According to r2SCAN meta-GGA, interstitial P in zinc-blende InP (space group F-43m) (charge -1) has an In Bader charge (mean of 2 atoms, 4.7 Å from defect centre) of 0.83 e and an In Bader charge (mean of 2 atoms, 4.8 Å from defect centre) of 0.83 e. According to r2SCAN meta-GGA, the $\mathrm{H_{i}}$ defect in c-In$_2$O$_3$ (charge state +1) has an In Bader charge (mean of 2 atoms, 2.9 Å from defect centre) of 1.94 e, a Bader effective charge of an individual In atom at a distance of 3.0 Å from the defect center of 1.93 e, a Bader effective charge of an individual O atom at a distance of 3.2 Å from the defect center of -1.28 e, a Bader effective charge of an individual O atom at a distance of 3.5 Å from the defect center of -1.28 e, an O Bader charge (mean of 2 atoms, 3.6 Å from defect centre) of -1.28 e and a Bader effective charge of an individual In atom at a distance of 3.7 Å from the defect center of 1.92 e. According to r2SCAN on r2SCAN+rVV10 geometries, an In atom (in C10H14InO4; bonded to 4 O, and to 2 O of the surface) of the adsorbed product of the step O-H* + In(acac)3 → O-In(acac)2* + Hacac on amorphous InGaZnO$_4$ bearing 6.9 OH groups per square nanometer (surface concentration Γ = 0.86 nm⁻²) (remark: one small patch, and a learned potential made the glass; the surface is metastable, as it has a lower form; the product may have lower forms) has an In Bader charge (ground state) of 2.03 e, a q$_{Bader}$(In) with the core hole (hole charge included) of 2.50 e and an increase in the adsorbate's Bader electron population with the core hole (an overestimate of the charge transfer) of 0.24.